Formula  Symmetry  Case  Functional  Remark  Result
amorphous InGaZnO_x (In/Ga/Zn molar ratio 1/3/2)  -  O atom (bonded to 1 Ga and 2 Zn; 1.68 Å from the defect) at an O vacancy holding two H (charge +2; as one H on metal and a hydroxyl; the missing O was bonded to 2 Ga and 2 Zn; nearest metals Zn at 1.5 Å, Ga at 1.9 Å, Zn at 2.2 Å, Ga at 2.3 Å and Ga at 3.3 Å)  LAK on r2SCAN geometries  such values missed their lab check; a learned potential made the glass; the sign means little, as η is near 1  NQCC C_Q for ¹⁷O 3.49 MHz
a Si dangling bond (backed by two N and one O) near the interface of Si2N2O on Si(001)  -  3.4 Å into the amorphous Si2N2O from interface 2, total charge 0, reaction: Si• + HF → Si-F + H  LC-ωPBE  one path at one site in one model; an end point may not be fully relaxed; not checked against measurements  reaction energy for infinitely separated reactants and products -0.02 eV
Ru  P63/mmc  pair of substitutional manganese (replacing ruthenium) and interstitial carbon atoms, supercell of 96 sites, pair distance 4.50 Å, 1 shared host neighbour, C with 6 neighbouring Ru  PBEsol on rescaled r2SCAN geometries  not checked against measurements; the functionals find different magnetic states  pair binding energy (positive when binding is favorable) 0.062 eV
amorphous InGaZnO4 (a-InGaZnO4)  -  O vacancy with one H 2.9 Å away (charge 0; as H on metal; the missing O was bonded to 3 In and 1 Ga; the metals nearest to the vacant site are In at 1.8 Å, In at 2.2 Å, Ga at 2.2 Å, In at 3.4 Å and In at 3.6 Å)  r²SCAN  not checked against measurements; a learned potential made the glass; it may ionize in a larger cell; this form is never the stable one in HSE06  In, Ga and H hyperfine-induced ESR width (SD of the full spectrum about its centre) 242.7 mT; standard deviation of the full EPR spectrum due to In, Ga and H hyperfine splittings excluding the largest-contributing nucleus 144.6 mT; effective fraction of the ~170-atom cell over which the spin is delocalised (participation ratio) 0.067
TiN(001)/monoclinic ZrO2(010)/TiN(001) capacitor with excess oxygen (5.5 atoms/nm²)  -  O atom (bonded to 1 Ti at 1.92 Å and 2 Zr at 2.02 to 2.27 Å; 2.8 Å from the defect's centre; 2.1 Å into the monoclinic ZrO2(010) from the electrode's outer plane) at C on N's site (in the electrode's outer plane) in a stack  PBEsol ΔSCF on r2SCAN geometries  atoms' shifts narrowly missed their lab check; one small model of the interface; the oxide's binding energies are probably too high  O 1s core-electron binding energy (CEBE) from the Fermi level, with one-line calibration to experiment 530.04 eV
α-quartz GeO2  P3121  Mg at the Ge position (Mg_Ge), charge +2, spin 2, about C1 symmetry, nucleus: O with 1 Ge at 1.80 Å, with the most spin  HSE  a lower, rearranged state exists; the ground state is unsure  isotropic part of the ¹⁷O hyperfine tensor -16.4 MHz; A_dip(¹⁷O) (A∥ = A_iso + 2A_dip) -33.2 MHz; nuclear quadrupole coupling constant of ¹⁷O -14.5 MHz; η 0.82; net spin within the atom's Voronoi cell 1.041 electrons; s-projected spin magnetization within the atom's PAW sphere 0.016 electrons
amorphous InGaZnO_x (In/Ga/Zn molar ratio 10/1/1)  -  Ga atom (bonded to 4 O; 3.79 Å from the defect) at an O vacancy with one H 2.5 Å away (charge -1; as H on metal; the missing O was bonded to 2 In and 1 Ga; the metals nearest to the vacant site are In at 1.4 Å, Ga at 1.6 Å, In at 2.2 Å, In at 3.2 Å and In at 3.5 Å)  r²SCAN  such values missed their lab check; a learned potential made the glass; metals trap two of the electrons, and in HSE06 such forms are almost never as stable as charge +1  nuclear quadrupole coupling constant C_Q of ⁷¹Ga 20.0 MHz; quadrupole asymmetry parameter η 0.66
theta-Al2O3  -  complex formed by a vacant O site and Ga at the Al position (Va_O–Ga_Al), global-minimum configuration found for each charge state  DD-r2SCAN  not checked against measurements  lowest eigenvalue of the elastic dipole tensor in charge state -2, with the Fermi level at the VBM (positive for lattice expansion) 9.9 eV; middle of the three eigenvalues of the elastic dipole P, charge state q = -2, Fermi level pinned at the VBM, P > 0 for expansion 10.2 eV; maximum eigenvalue of the elastic dipole tensor P_ij for q = -2 and E_F = E_VBM (positive = expansive) 18.4 eV
amorphous In-Ga-Zn oxide (In:Ga:Zn = 3:1:2)  -  In atom (with a share of the trapped electrons; neighbours O at 2.12, 2.13, 2.14 and 2.29 Å; nearest metal Ga at 2.64 Å; 1.69 Å from the defect) at an O vacancy (charge 0; the missing O was bonded to 2 In, 1 Ga and 1 Zn; nearest metals In at 1.7 Å, Ga at 1.8 Å, In at 2.7 Å, Zn at 2.7 Å and Ga at 3.6 Å)  HSE06 on r2SCAN geometries  such values missed their lab check, which had only other elements; a learned potential made the glass  quadrupole coupling constant C_Q of ¹¹⁵In -180 MHz; quadrupole asymmetry parameter η 0.84
gas-phase ion-pair formation e⁻ + SePhCl → SePh⁺ + Cl⁻ + e⁻  -  -  PBE0-D3(BJ)//ωB97X-D3(BJ)  not checked against measurements  E_th (thermochemical, 0 K) 7.13 eV
rock salt ZnO with S on 4.17% of the anion sites  -  unstrained Zn48O46S2 supercell  r2SCAN+rVV10  not checked against measurements  a 4.293 Å
N dangling bond (backed by three Ga) with added OH near the interface of Si3N4 on the polar faces of GaN  -  N-face GaN(000-1)/Si3N4, interface no. 2, 1.0 Å on the GaN side  HSE  one site in one model; its depth differs with its charge  net spin magnetic moment in charge state 0 0.00 μ_B